Simulation summary

Cr3 N1 Nb3 (Fd-3m) by r2SCAN => E_f -0.34 eV per atom
Al1 Mg3 Sc4 (R-3m) by r2SCAN => E_f -0.16 eV per atom
MgFe2Rh4Al (P4/mmm) by r2SCAN => E_f -0.60 eV per atom
Ag1 Ba1 Fe1 P1 (P4/nmm) by r2SCAN => E_f -0.56 eV per atom
Cl6 Fe1 U1 (C2/m) by r2SCAN+U+rVV10 => E_f -1.73 eV per atom
Ba2UN3 (Cmme) by r2SCAN => E_f -1.18 eV per atom
Pd1 Te2 Y6 (P-62m) by r2SCAN+rVV10 => E_f -0.91 eV per atom
C₁₄H₁₂O₅S (P-1) by r2SCAN+rVV10 => E_f -0.25 eV per atom
K2 O8 V2 Zr1 (P-3) by r2SCAN => E_f -2.81 eV per atom
Be2 F8 Pu1 Tl1 (R-3) by r2SCAN => E_f -3.41 eV per atom
La12 S28 Sn5 (P1) by r2SCAN+rVV10 => E_f -1.88 eV per atom
Ce2Os2Si2C (C2/m) by r2SCAN => E_f -0.74 eV per atom
As2 Co1 O4 (P4₂/m) by r2SCAN+U => E_f -1.36 eV per atom
Ba1 Pd2 Zn5 (Immm) by r2SCAN => E_f -0.36 eV per atom
Ag2 Au1 Mn1 (Pmm2) by r2SCAN => E_f -0.09 eV per atom
AgAu6Zn2 (C2/m) by r2SCAN => E_f -0.12 eV per atom